With r²SCAN, we obtain for B on C's site next to Sc on Si's site in 4H-SiC (P63mc) (4H polytype, charge 0, on the C site with 4 Si at 1.88 to 1.90 Å and the Si site with 4 C at 1.88 to 1.89 Å, atom: B with 3 Si at 1.91 to 1.96 Å and 1 Sc at 2.22 Å, part of the defect) a ground-state partial charge on boron from Bader analysis of -1.96 e.
Calculations on an extra B atom in amorphous Mo2C (relaxed from the largest voids, mean over sites) with r²SCAN (remark: a learned potential made the glass) yield a B Bader charge in the transition state for the lowest-barrier migration hop of -0.16 e, a volume assigned to boron by Bader partitioning at the transition state of the lowest-activation-energy hop of 8.1 Å³, a μ(B) at the saddle point, lowest-barrier hop of 0 μB and a shortest interatomic distance to B at the saddle point of the minimum-barrier jump of 1.70 Å.
With r²SCAN, we obtain for an extra B atom in amorphous Ti35Al15N50 (in one cell, at the most stable site, with nearby atoms N 1.44, Ti 2.06, Al 2.19, Ti 2.19, Ti 2.24, Ti 2.38 Å away) (remark: a most stable site has a host atom moved to another place, and a lower one may have been missed; a learned potential made the glass) a B net atomic charge (Bader partitioning) of -0.69 e, an approximate partial atomic volume of boron of 6.7 Å³, a change in the cell's magnetic moment on adding B of -0.25 μB and a Δr_max over all host atoms (found for N) of 2.77 Å.
Calculations on an excess boron atom in a-TiSi (in one cell, at the highest saddle of the easiest endless path, with nearby atoms Si 1.97, Si 1.98, Ti 2.14, Ti 2.15, Ti 2.45 Å away) with r²SCAN (remark: a learned potential made the glass) yield a B net atomic charge (Bader partitioning) of -1.89 e, an approximate partial atomic volume of boron of 11.8 Å³ and a Δr_max over all host atoms (found for Ti) of 0.99 Å.
Calculations on B trapped at a vacancy of Nb in NbAl3 (I4/mmm) (B next to 4 Al and 1 Nb) with r²SCAN yield a partial charge on boron from Bader analysis of -2.80 e and a Bader atomic volume of boron of 21.5 Å³.
Calculations on a B atom (bonded to 3 F, and to O of the surface) of intact adsorbed BF3 on hydroxylated wz-ZnO(0001) (5.6 μ-OH nm⁻²) (areal coverage of 0.92 per square nanometer) with r²SCAN on r²SCAN+rVV10 geometries (remark: the slab has an unscreened polarization field; a bond of the surface opens) yield a Bader effective charge of boron in the ground state of 2.45 e, a q_Bader(B) with the core hole (hole charge included) of 2.29 e and a number of electrons gained by the adsorbate on core-hole formation from Bader analysis, which overestimates the charge transfer of 0.48.